r²SCAN+rVV10 gives a lone Zr ad-atom on Re(0001) a closest Re separation at the energetically most favourable adsorption site of 2.60 Å, a z$_{ad}$ − z$_{top}$(clean) at the lowest-energy site of 2.03 Å, a net Bader charge at the lowest-energy adsorption site of 1.08 e, an absolute value of the Hirshfeld-projected spin moment on the adatom, most stable site of 0.00 Bohr magnetons and a relative energy of the hcp site with respect to the fcc site of 0.187 eV.